Simulation summary

Calculations on the initial uptake of MoCl5 with no inhibitor on bare Mo(110) versus hydroxylated monoclinic ZrO$_{2}$(-111), with 4.5 bridging OH per nm² (precursor gas at 10 Pa) with transition-state theory on optB88-vdW//r2SCAN+rVV10 (no better than guessing on published processes) (remark: r2SCAN+rVV10 missed its lab check on sticking probabilities; first steps on ideal surfaces, not a film's selectivity; this approach missed its lab check on selectivity; uptake on Mo(110) may be too high; uptake on ZrO2 may be too high) yield an orders of magnitude by which uptake on Mo(110) is faster than on ZrO$_{2}$ at 250 °C of 0.0, an orders of magnitude by which uptake on Mo(110) is faster than on ZrO$_{2}$ at 400 °C of 0.0 and an orders of magnitude by which uptake on Mo(110) is faster than on ZrO$_{2}$ at 550 °C of 0.0.